First-principles data

1. Hf3S2SeTe3 (R3, No. 146), freestanding sheet, 2 ML: optB88-vdW (remark: doubtful: the gap is so narrow that the bands may be crossed or inverted) calculated smallest direct gap 0.732 eV
2. indium gallium aluminum antimonide In3GaAl4Sb8 (Pm, No. 6), neutral missing Sb atom (site 3 of 8), 32-site supercell, all Δμ = 0 relative to the elemental phases: PET-MAD-S 1.6 (machine-learned potential) formation energy 2.29 eV
3. Mo2NiAl5 intermetallic (P4/mmm, No. 123), W dopant on a Mo site (next to 12 Al), 1 out of 8: r²SCAN (remark: doubtful: the cells may be in different spin or electronic states, so their differences needn't come from the stated change) density of states within about 0.4 eV of the Fermi level 0.457 states/eV per atom, net spin moment of the cell 2.794 μB
4. L12-ordered Au3Cu, Mn dopant on a Cu site, 12.5% Mn-doped: r²SCAN lattice constant a 4.021 Å, mean distance from the doped site to its 12 nearest neighbours 2.859 Å, change in volume per atom 0.886 %